DFT results

| Crystal | Symmetry | Functional | Bulk modulus [GPa] |
|---|---|---|---|
| La1 Si1 Ta1 | No. 129 | r²SCAN | 74 |
| FeCo3Al2 | P-3m1 | r²SCAN | 192 |
| Ir1 O6 Sr1 Te1 | No. 149 | r²SCAN | 105 |
| O9 V4 Zn2 | No. 2 | r2SCAN+U | 203 |
| As1 Cd1 Li1 O4 | No. 63 | r2SCAN+rVV10 | 106 |
| PrPO4 | I41/amd | r²SCAN | 134 |
| Co3 Cs1 O6 | No. 12 | r²SCAN | 73 |
| Bi2 Ho5 Ni1 | No. 62 | r2SCAN+rVV10 | 65 |
| C1 F1 O3 Tl3 | No. 4 | r2SCAN+rVV10 | 32 |
| Li2 Mg3 Si2 | No. 166 | r2SCAN+rVV10 | 52 |
| B1 Ge2 Os2 Tb2 | No. 12 | GGA-PBEsol | 132 |
| Be1 Se2 Zn1 | No. 115 | r2SCAN+rVV10 | 74 |